Calculated properties

Crystal, Case, Method, Remark, Mean Hf 4f binding energy shift in the initial-state approximation with respect to the average line position in monoclinic HfO2(001) at 3 to 5.5 Å from the metal [eV], "Lowest initial-state Hf 4f XPS chemical shift, referenced to the average peak position in monoclinic HfO2(001) between 3 and 5.5 Å from the metal [eV]", "Highest Hf 4f binding-energy shift in the initial-state approximation, referenced to the average 3–5.5 Å from the metal in monoclinic HfO2(001) [eV]"
(001)-oriented monoclinic HfO2 between (001)-oriented TaN electrodes, model's 2 Hf atoms bonded to six O and one N in the monoclinic HfO2(001) in a stack, PBEsol on r2SCAN geometries, "atoms' shifts narrowly missed their lab check; one small model of the interface; the stack has a lower, rebuilt form; the shift's zero is unsure by a few tenths of an eV; the frozen core made Hf's shifts 21% too large in test molecules", 0.22, 0.17, 0.26